When MoOI adsorbed on Si-terminated Mo5Si3(110) is calculated with r²SCAN+rVV10//rev-vdW-DF2 (remark: the same calculation in rev-vdW-DF2 missed its lab check), the energy of adsorption (negative = exothermic) is -5.41 eV and the formation energy ΔE$_f$ with respect to solid molybdenum and gaseous HI, H$_2$O and H$_2$ is -2.18 eV.
We ran HSE on a magnesium substitutional on aluminum neighboring a magnesium substitutional on aluminum in wurtzite aluminum nitride (charge +1, spin 3/2, about C1 symmetry, nucleus: Al with 4 N at 1.86 to 1.91 Å, 3.74 Å from the atom with the most spin) (remark: the isotropic part lacks core polarization) and found that its ²⁷Al isotropic hyperfine coupling constant is -10.6 MHz and its ²⁷Al dipolar hyperfine coupling b (A$_∥$ = a$_{iso}$ + 2b) is 0.63 MHz.
We ran rev-vdW-DF2 on Rh(hfac)(CO)2 adsorbed on Rh(211) precovered with 10.1 H per nm² (1.78 nm² cell, hfac: hexafluoroacetylacetonate) and found that its net atoms-in-molecules (AIM) charge of the adsorbate is -1.08 e, its work-function difference between the surface with and without the adsorbate is 0.19 eV and its highest unscaled harmonic adsorbate frequency ω$_{max}$ is 3074 cm^-1.
When a sulfur substitutional on oxygen neighboring a zinc substitutional on gallium in beta-gallium(III) oxide (space group C2/m) (charge +3, at a 6-fold site of Ga and a 4-fold site of O, C1 but nearly Cs symmetry, local vibrational mode: the 2nd highest of 2, an asymmetric O-S-O stretch) is calculated with PBEsol at r²SCAN's lattice (remark: its lab check passed, but had no case like this), the harm. freq. is 874 cm^-1.
We ran r²SCAN ΔSCF on a Ga atom (with a share of the trapped electrons; neighbours O at 1.90, 1.91, 2.09 and 2.21 Å; nearest metal In at 2.65 Å; 1.59 Å from the defect) at an O vacancy (charge 0; the missing O was bonded to 1 In and 2 Ga; nearest metals In at 1.5 Å, Ga at 1.6 Å, Ga at 2.4 Å, Zn at 2.7 Å and In at 3.4 Å) in a-In–Ga–Zn–O with cation ratio In:Ga:Zn = 3:1:1 (remark: not checked against measurements; a learned potential made the glass) and found that its ΔBE(Ga 2p) relative to the Ga mean in the defect-free film is 0.14 eV.
We ran rev-vdW-DF2 on the dissociation of adsorbed TaNI$_3$ into adsorbed TaI$_3$ and adsorbed N on the N-terminated (10-11) surface of ε-TaN and found that its TS Ta···N distance (bond cleavage) is 3.18 Å, its TS imaginary mode frequency with a frozen slab (absolute value) is 32 cm^-1, its net atomic Bader charges summed over the adsorbate in the transition state is -1.32 e and its ZPE correction to E$_a$,fwd is -0.03 eV.
We ran r²SCAN on polar orthorhombic (Pca21) HfO2 with Y on 12.5% of the cation sites and Mo on 6.25% of the cation sites (stress-free, one quasi-random Hf26Y4Mo2O64 cell, uniform polarization reversal with oxygen crossing the cation planes, through Pbcm) (remark: the same calculation in r2SCAN+rVV10 missed its lab check; real films switch at far lower fields) and found that its intrinsic E$_c$ from the steepest slope of the path (forward) is 19.9 MV/cm and its backward-switching intrinsic E$_c$, from the steepest gradient of the energy–polarization path is 20.4 MV/cm.
We ran HISS on a fluorine substitutional on nitrogen neighboring an interstitial hydrogen atom in wurtzite gallium nitride (net spin 0 μB at charge +3 and 1 μB at charge +2) (remark: one charge is never the lowest (negative U); the pair isn't bound at some charges) and found that its total mass-weighted distortion ΔQ (+3/+2) is 3.51 amu^½ Å and its maximum atomic displacement between charge states +3 and +2 is 0.67 Å.